Computed values

With the study of doping limits (r2SCAN, against HSE06's band edges), we obtain for orthorhombic LaTaO4 a lowest Fermi level attainable by p-type doping, referenced to the VBM of 1.66 eV.
With the study of doping limits (r2SCAN+rVV10, against HSE06's band edges), we obtain for HgZn3S4 in I-42m a lowest Fermi level attainable by p-type doping, referenced to the VBM of -0.21 eV, an n-type dopability limit below the conduction-band minimum (CBM) of 0.29 eV and a minimum of the electron and hole doping limits of -0.21 eV.
Calculations on ZnBeTe2 in I-42d with the study of doping limits (r2SCAN+rVV10, against HSE06's band edges) yield a lowest Fermi level attainable by p-type doping, referenced to the VBM of -0.75 eV and an n-type dopability limit below the conduction-band minimum (CBM) of 0.91 eV.
With the study of doping limits (r2SCAN, against HSE06's band edges), we obtain for ZnBeGe2N4 in Pc a lowest Fermi level attainable by p-type doping, referenced to the VBM of 1.31 eV, an n-type dopability limit below the conduction-band minimum (CBM) of 0.89 eV and a higher of the two doping limits, each measured into the gap from its band edge of 1.31 eV.